Computed values

Cu2InGaO4 [P-3m1], Si on the Ga site, 1/4 substitution by PBEsol -> substitution energy -0.3 eV
MgCd2SSe2 [Immm] by PBEsol -> bulk modulus K 74 GPa
Ga5P2As2Sb(100) slab [C2], 13.4 Å slab by PBEsol+D3(BJ) (remark: doubtful: it includes the strain energy of another functional's geometry) -> surface formation energy 1.3 J/m2
MgLa2GeO6 [R-3], Cd on the La site, 1/6 substitution by HLE16 (remark: doubtful) -> total spin magnetic moment of the cell 0.009 μ_B, max. atomic spin moment ms 0.049 μ_B
Cd2Hg3Se2Te3 [Cm], neutral Se on the Te site (next to 1 Cd and 3 Hg), 30-atom simulation cell by LDA -> theoretical energy separation between the highest filled and lowest empty states 0.000 eV
InSnBi [F-43m] by PET-OMat-S (machine-learned potential) -> Hill shear modulus 9.54 GPa, Young's modulus (Voigt–Reuss–Hill average) 26.55 GPa, elastic stiffness c11 55.28 GPa, elastic stiffness c12 33.57 GPa, elastic stiffness c44 8.75 GPa, Hill-averaged Poisson ratio 0.392
Ti3GaC [Pm-3m], neutral C vacancy, 40-atom simulation cell by r2SCAN -> electronic density of states near the Fermi level (within about 0.4 eV) 0.718 states/eV per atom
KBa2TlI6 [R3], neutral I vacancy (site 1 of 2), 30-atom simulation cell by r2SCAN+D3(BJ) -> total spin magnetic moment of the cell 1 μ_B, max. atomic spin moment ms 0.229 μ_B
La2Cu3Pd3Al [P1] by PET-OMat-S (machine-learned potential) -> Debye temperature from elastic wave velocities 214.9 K
TaW4Ir5 [P4/mmm] by r2SCAN+rVV10 -> electronic density of states near the Fermi level (within about 0.2 eV) 0.485 states/eV per atom
VIr3 [Pm-3m], W substituting for Ir, 1 in 24 by BLYP (remark: doubtful: it includes the strain energy of another functional's geometry) -> substitution energy 0.5 eV
Mg2CdZn4O7 [R3m], neutral Zn vacancy (site 1 of 4), 42-atom cell by vdW-DF-cx (remark: doubtful: the moment doesn't fit the electron count, so bands are partly filled on this k-mesh) -> total spin magnetic moment of the cell 1.762 μ_B, max. atomic spin moment ms 0.331 μ_B
Ti5MnIr6 [P2/m] by PBEsol (remark: not the ground state) -> theoretical Eg 0.0 eV
Au3In4Sn2(100) slab [I-4m2], 4.6 Å slab by vdW-DF -> electronic density of states near the Fermi level (within about 0.2 eV) 0.536 states/eV per atom
TaNb2O6 [P42/mnm], (001) surface, 13.1 Å film by PBEsol -> surface formation energy 1.3 J/m2
InAl2AsSb2 [Imm2], (010) surface, 12.9 Å film by HSE06 -> electron affinity 4.0 eV